Crystal & Space group & Case & Functional & Remark & Result \\
\hline
Ti6PdSn2 & P-62m & - & MACE-MPA-0 (machine-learned potential) & - & bulk modulus 127 GPa \\
pyrite-type zinc dioxide & - & (001) biaxial strain, ε = +1% & DFT-PBEsol & - & energy relative to the unstrained cell 1.464 meV/atom; mean in-plane stress, positive in tension 2.380 GPa \\
Ti3CuZn2 & P4mm & - & DFT-PBEsol & without LO-TO splitting & top optical phonon 272 cm-1 \\
InGa3P2Sb2 & C2 & - & DFT-HSE06 & doubtful: it includes the strain energy of another functional's geometry & energy of formation -0.31 eV/atom \\
HgTl2PbCl4 & C2/m & (100) biaxial strain, ε = -2% & DFT-PBEsol & - & calculated smallest direct gap 2.178 eV \\
Hf2Mn3Ga & R-3m & (0001) plane strained biaxially by +1%, remaining dimensions unchanged & PET-OMat-S (machine-learned potential) & - & energy relative to the unstrained cell 3.227 meV/atom; mean in-plane stress, positive in tension 3.445 GPa \\
Cu2InScSe3S & P1 & - & DFT-r2SCAN & without LO-TO splitting & top optical phonon 344 cm-1 \\
K4SiCN4 & C2/m & - & DFT-HSE06 & - & calculated band gap 2.41 eV \\